Simulation summary

Lu1 Pt1 Si1 [#62] by r2SCAN meta-GGA => ηQ(Lu) 0.16, main component Vzz of the EFG tensor at Pt 16.7 ×10²¹ V/m², ηQ(Pt) 0.07
As1 Sb1 Se2 Te1 [#160], free holes by r²SCAN + SOC (remark: The undoped crystal's own electrons and holes change the coefficient by 10 μV/K or more up to 10¹⁹ per cm³ at 600 K and up to 10²⁰ at 900 K, and the second set's often at heavier doping and lower temperature too. Those values hang on the gap, and on giving electrons and holes the same relaxation time. r2SCAN usually makes a gap too narrow. HSE06 gives these bands a gap of 0.32 eV) => Seebeck coefficient α for a doping density of 1e+18/cm³ at 900 K 8 uV/K
α-BaCaAlF₇, free carriers (electrons) by r²SCAN + SOC => Seebeck coefficient α for a doping density of 1e+18/cm³ at 600 K -503 uV/K, Seebeck coefficient α for a doping density of 1e+19/cm³ at 600 K -307 uV/K, Seebeck coefficient α for a doping density of 1e+20/cm³ at 600 K -130 uV/K
monolayer PbI2 on Ti(10-11) by r²SCAN+rVV10 with HSE06 band edges (remark: the sheet didn't stay whole; this method failed a lab check: a barrier's change between two contacts, against spectra) => electron barrier height 1.444 eV